Task: estimate the r²SCAN result for orthorhombic V4Fe2Si5 (space group Ibam) (at 300 K).
Answer: frequency below which heat is carried (50%) 88 cm-1 and frequency below which heat is carried (90%) 238 cm-1

Task: estimate the r2SCAN+rVV10 result for orthorhombic HfNBr (hafnium nitride bromide) (space group Pmmn) (at 300 K).
Answer: frequency below which heat is carried (50%) 79 cm-1 and frequency below which heat is carried (90%) 448 cm-1

Q: What does r2SCAN+rVV10 give for monoclinic MnIn2Se2S2 (space group C2) (at 300 K)?
A: The frequency below which heat is carried (50%) is 33 cm-1 and the frequency below which heat is carried (90%) is 66 cm-1.

Q: What does r²SCAN give for Cs2TcF6 (space group P-3m1) (at 300 K)?
A: The frequency below which heat is carried (50%) is 44 cm-1 and the frequency below which heat is carried (90%) is 111 cm-1.

Task: estimate the r²SCAN result for trigonal ZrGe2O6 (space group P-31m) (at 600 K).
Answer: frequency below which heat is carried (50%) 104 cm-1 and frequency below which heat is carried (90%) 307 cm-1

Q: What does r²SCAN give for tetragonal HfTi2Ni4Sb4 (space group I-42m) (at 300 K)?
A: The frequency below which heat is carried (50%) is 53 cm-1 and the frequency below which heat is carried (90%) is 117 cm-1.

Q: What does r2SCAN+rVV10 give for tetragonal BeIn2Se4 (space group I-42m) (at 600 K)?
A: The frequency below which heat is carried (50%) is 35 cm-1 and the frequency below which heat is carried (90%) is 66 cm-1.

Task: estimate the r2SCAN+U result for mullite-type Bi2Fe4O9 (at 600 K).
Answer: frequency below which heat is carried (50%) 38 cm-1 and frequency below which heat is carried (90%) 256 cm-1

Task: estimate the r2SCAN+U result for CaNi2O4 (space group P2/c) (at 600 K).
Answer: frequency below which heat is carried (50%) 82 cm-1 and frequency below which heat is carried (90%) 233 cm-1

Task: estimate the r²SCAN result for orthorhombic YCuO3 (space group Pnma) (at 300 K).
Answer: frequency below which heat is carried (50%) 80 cm-1 and frequency below which heat is carried (90%) 207 cm-1

Q: What does r2SCAN+U give for monoclinic Y2TiVO6 (space group P2_1/c) (at 300 K)?
A: The frequency below which heat is carried (50%) is 64 cm-1 and the frequency below which heat is carried (90%) is 224 cm-1.

Task: estimate the r²SCAN result for trigonal MgSnTeO6 (space group P-31c) (at 600 K).
Answer: frequency below which heat is carried (50%) 95 cm-1 and frequency below which heat is carried (90%) 225 cm-1

Q: What does r²SCAN give for orthorhombic Ba2LaF6 (space group Immm) (at 300 K)?
A: The frequency below which heat is carried (50%) is 42 cm-1 and the frequency below which heat is carried (90%) is 109 cm-1.

Task: estimate the r²SCAN result for Ba2CuSi2O7 (space group P-421m) (at 300 K).
Answer: frequency below which heat is carried (50%) 37 cm-1 and frequency below which heat is carried (90%) 194 cm-1

Q: What does r²SCAN give for tetragonal yttrium pyrogermanate (at 600 K)?
A: The frequency below which heat is carried (50%) is 61 cm-1 and the frequency below which heat is carried (90%) is 131 cm-1.

Q: What does r²SCAN give for tetragonal AgScCr2O8 (space group I-4m2) (at 300 K)?
A: The frequency below which heat is carried (50%) is 63 cm-1 and the frequency below which heat is carried (90%) is 227 cm-1.